Calculated properties

Task: estimate the r2SCAN on r2SCAN+rVV10 geometries result for one He atom in Na₂Si₂O₅ with an amorphous structure (at one cell's bottleneck, in a ring of 4 Na, 1 Si and 5 O atoms, centred 1.21 Å from the nearest atom of the undisturbed glass, closest contact He to Na 1.92 Å) (remark: not checked against measurements; a learned potential made the glass; bonds of the glass change).
Answer: permeation barrier (highest point on the lowest-barrier path through the glass, relative to the free gas) 0.63 eV and energy barrier for diffusion along the easiest path through the glass (highest point minus lowest-energy site) 0.61 eV

Q: What does PBEsol on HSE06 geometries give for the Ir(Ti) defect in rutile TiO₂ (charge +1, spin 1, about D2h symmetry, nucleus: O with 1 Ir at 1.97 Å and 2 Ti at 1.97 to 1.99 Å, 1.97 Å from the atom with the most spin, mean of 4 alike)?
A: The ¹⁷O isotropic hyperfine coupling constant is -1.69 MHz, the ¹⁷O dipolar hyperfine coupling T (A∥ = a_iso + 2T) is -7.60 MHz, the oxygen-17 quadrupole coupling constant (QCC) is -4.48 MHz and the atomic spin population (Voronoi partitioning) is 0.097 electrons.